Computed values

Within GW (G0W0 from HSE06), Mo2SSe2Te (P3m1) (+1% biaxial strain in the (0001) plane) is found to have a calculated smallest direct gap of 1.018 eV.
rhombohedral B₆Sb (R-3m) was studied in r2SCAN, where its calculated smallest direct gap equals 2.621 eV.
Within HSE06, rhombohedral Cd₆S₅Se (R3m) (under 0.5 GPa pressure) is found to have a calculated smallest direct gap of 1.765 eV.
BaLaBiZrO6 (R3) was studied in BLYP, where its calculated smallest direct gap equals 3.691 eV.
Within LDA, trigonal sodium iron aluminum hydride (NaFeAlH₆) (P312) (ε_biax = +0.75% in the (0001) plane) is found to have a calculated smallest direct gap of 0.920 eV.
Within SOGGA11-X, KNaLiAg3P2 (R3m) is found to have a calculated smallest direct gap of 2.668 eV and a median energy of the optical transitions of 5.177 eV.
orthorhombic Cu₂Lu₂PbS₆Sr (Amm2) (fixed Lu₂Cu₂SrPbSe₆ cell) was studied in r2SCAN, where its calculated smallest direct gap equals 1.846 eV.
Within r2SCAN, trigonal Al₂AsIn₄P₅ (P3m1) (ε_biax = +1.6% in the (0001) plane) is found to have a calculated smallest direct gap of 1.201 eV.
cubic magnesium ruthenium hydride (Mg₂RuH₆) (Fm-3m) (under 6 GPa pressure) was studied in DD-RSH-CAM (remark: doubtful: the step to a band edge, which was taken from another method's bands, may not hold here), where its calculated smallest direct gap equals 5.402 eV.
Within HSEsol, trigonal C₈Hf₃Si₅ (P3m1) is found to have a calculated smallest direct gap of 1.871 eV.
trigonal HgIInTe (P3m1) (+1.6% equibiaxial strain in (0001), other strain components zero) was studied in SCAN, where its calculated smallest direct gap equals 0.816 eV.
Within HSE06, trigonal magnesium beryllium mercury selenide (MgBeHg₄Se₆) (P3m1) is found to have a calculated smallest direct gap of 0.422 eV.
Within PBEsol, tetragonal lead hafnium titanium oxide (Pb₃HfTi₂O₉) (P4/mmm) (under 1.5 GPa pressure) is found to have a calculated smallest direct gap of 1.600 eV.
Within HSE06, tetragonal AgAl₂AsSe₂ (I-4m2) is found to have a calculated smallest direct gap of 1.888 eV and a hole mass (harmonic mean over directions) of 0.393 m_e.
Within HSE06, Li3PSe4 (Pmn21) (-0.8% biaxial strain in the (010) plane) is found to have a calculated smallest direct gap of 2.991 eV, a hole mass (harmonic mean over directions) of 1.140 m_e, an energy relative to the unstrained cell of 0.389 meV/atom and a mean in-plane stress, positive in tension of -0.337 GPa.
triclinic AtCl₂I (P-1) was studied in HSE06+D3(BJ), where its calculated smallest direct gap equals 1.251 eV, its hole mass (harmonic mean over directions) equals 0.796 m_e, its shear modulus (Hill average) equals 6.67 GPa, its Young's modulus (Hill average) equals 16.95 GPa and its Poisson's ratio (Hill average) equals 0.272.
tetragonal tellurium(IV) bromide (TeBr₄) (I4₁/amd) was studied in PBE0@PBE, where its calculated smallest direct gap equals 3.924 eV.
Experimentally, unstrained InSe (rhombohedral, R3m) has a smallest direct gap of 1.35 eV. monoclinic indium(II) selenide (InSe) (C2/m) (-1.5% equibiaxial strain in (100), other strain components zero) was studied in r2SCAN+D3(BJ) (remark: doubtful: it relaxed to a cell whose proportions differ from the given one's by over 8%), where its calculated smallest direct gap equals 1.661 eV.
Within AM05, triclinic BaHSb (P1) (ε_biax = +1.5% in the (010) plane) is found to have a calculated smallest direct gap of 0.365 eV.
Within PBEsol, rhombohedral sodium bismuth silver chloride (NaBiAg₂Cl₆) (R3) (under 6 GPa pressure) is found to have a calculated smallest direct gap of 2.465 eV.
trigonal indium zirconium fluoride (In₂ZrF₆) (P-31m) (under 3 GPa pressure) was studied in HSEsol, where its calculated smallest direct gap equals 2.505 eV.
orthorhombic AgH₂O₄P (Fdd2) (fixed KH₂PO₄ cell) was studied in PBEsol, where its calculated smallest direct gap equals 2.608 eV.
BeCN2 (I-42d) was studied in LAK, where its calculated smallest direct gap equals 5.107 eV.
Within HSE06, GaAlSe2 (I4/mcm) (+1.5% biaxial strain in the (001) plane, other dimensions held) is found to have a calculated smallest direct gap of 0.780 eV, an energy relative to the unstrained cell of 2.008 meV/atom and a mean in-plane stress, positive in tension of 0.926 GPa.